| Compound | Symmetry | Case | observed | Method | Result |
|---|---|---|---|---|---|
| ReO3-type FeF$_{3}$ | Pm$\bar{3}$m, no. 221 | - | FeF3 (R-3c): formation enthalpy -1039 kJ/mol | r2SCAN+U | formation energy -2.63 eV/atom |
| Al2HfTi5N9H2 | P3m1 | - | - | r²SCAN | formation energy -1.59 eV/atom |
| MgSe$_{2}$O$_{5}$ | Pbcn, no. 60 | - | - | r2SCAN+rVV10 | volume 13.2 Å³/atom |
| magnesium nickel oxide Mg$_{11}$NiO$_{12}$ | P4/mmm, no. 123 | - | - | r2SCAN+U | formation energy -2.90 eV/atom |
| palladium sulfide Pd$_{3}$S$_{8}$ | R$\bar{3}$, no. 148 | - | - | r²SCAN | magnetic moment 0.00 μB/atom |
| Sn$_{3}$SbAs$_{2}$ | P$\bar{3}$m1, no. 164 | - | - | r2SCAN+rVV10 | density 6.92 g/cm³; cohesive energy 3.27 eV/atom; states at Fermi level 0.322 per eV per atom |
| GaAsO$_{4}$ | I4$_{1}$md, no. 109 | - | - | r²SCAN | theoretical band gap 1.17 eV |
| titanium oxide Ti$_{2}$O$_{3}$ | Immm, no. 71 | gap: own, wavelength: 380, thickness: 30 | - | r2SCAN+U with independent particles and r2SCAN+U's gap, at long wavelengths | long-wave refractive index by independent particles 2.31; long-wave birefringence by independent particles 0.063 |
| Zr$_{2}$Rh$_{2}$GeTe(112) surface | P$\bar{4}$m2, no. 115 | - | - | GGA-PBEsol | surface energy 1.75 J/m2 |
| lead zirconium oxide PbZrO$_{3}$ | P2$_{1}$/c, no. 14 | - | - | HSE | magnetic moment 0.00 μB/atom |
| orthorhombic strontium cadmium oxide SrCdO2 | Pnma | - | - | HSE06 with spin-orbit coupling where it matters, at 300 K | density-of-states mass of the electrons in HSE06 0.31 mₑ |
| MnSi$_{6}$C$_{5}$N$_{2}$ | Cmc2$_{1}$, no. 36 | - | - | r²SCAN | magnetic moment 0.00 μB/atom |
| Hf$_{2}$Ta$_{2}$C$_{2}$AsP | R3m, no. 160 | - | - | r²SCAN | magnetic moment 0.00 μB/atom |
| BeSeO$_{4}$ | P3$_{1}$21, no. 152 | - | - | HSE | theoretical least direct gap 6.40 eV; theoretical band gap with spin-orbit coupling 6.27 eV |
| Ca$_{3}$LaY$_{2}$Se$_{2}$S$_{3}$I$_{2}$ | R3m, no. 160 | - | - | r2SCAN+rVV10 | density 4.53 g/cm³; energy above competing phases 58 meV/atom; cohesive energy 5.03 eV/atom; states at Fermi level 0.26 per eV per atom |
| Mg$_{4}$Ga$_{2}$SiB$_{2}$ | P$\bar{6}$m2, no. 187 | - | - | r²SCAN | bulk modulus 76 GPa |
| magnesium zinc arsenide MgZn$_{2}$As$_{2}$ | P4$_{2}$/nmc, no. 137 | spin polarization neglected | - | HSEsol | formation energy -0.36 eV/atom |
| MoO$_{2}$F$_{2}$ | R3c, no. 161 | window: 700 1400 | - | r²SCAN | scattering efficiency of the strongest Raman line between 700 and 1400 cm⁻¹ 1112.4 10⁻⁹ per cm and steradian; scattering efficiency of all the Raman lines between 700 and 1400 cm⁻¹, longitudinal ones aside 2066.5 10⁻⁹ per cm and steradian; share of the strongest Raman line between 700 and 1400 cm⁻¹ in the spectrum's area 38 %; highest vibration at Γ, without the longitudinal shift 1035 cm⁻¹ |
| zinc titanium oxide ZnTiO$_{3}$ | R$\bar{3}$c, no. 167 | - | - | r2SCAN+rVV10 | shear modulus 103 GPa; Young's modulus 268 GPa |
| lithium bismuth oxide LiBiO$_{3}$ | R$\bar{3}$, no. 148 | - | LiBiO3 (Pccn): optical gap 1.63 eV (diffuse reflectance) | r²SCAN | theoretical band gap 1.72 eV |
| vanadium sulfide VS | Pmmn, no. 59 | - | - | r²SCAN | largest atomic moment 2.33 μB; magnetisation 0.00 T; lead of parallel spins over the best other order -242 meV per magnetic atom |
| cesium beryllium bismuth arsenide Cs$_{4}$BeBiAs | P2$_{1}$/m, no. 11 | temperature: 300 | - | Boltzmann equation in r2SCAN+rVV10 | mean lattice thermal conductivity in r2SCAN with dispersion forces at 300 K 0.45 W/(m K); lattice thermal conductivity in its worst direction at 300 K by the Boltzmann equation in r2SCAN 0.44 W/(m K); ratio of the best direction's lattice thermal conductivity to the worst's at 300 K by the Boltzmann equation in r2SCAN 1.06; mean width of the phonons, as a share of their frequency, at 300 K by the Boltzmann equation in r2SCAN 4.99 %; share of the lattice thermal conductivity that is tunnelling between modes at 300 K by the Boltzmann equation in r2SCAN 19.57 % |
| cadmium zinc telluride CdZnTe$_{2}$ | I$\bar{4}$2d, no. 122 | - | - | r2SCAN+rVV10 | bulk modulus 47 GPa |
| OI-HfO$_{2}$ | - | - | HfO2 (phase not stated): smallest direct gap 5.9 eV | HSE | theoretical least direct gap 6.13 eV |